| Formula | Symmetry | Theory | E_mix (ref. Zn2SSe and Mg2SSe, both P-4m2) [meV per atom] |
|---|---|---|---|
| MgZnSSe | No. 24 | PBEsol | 10.49 |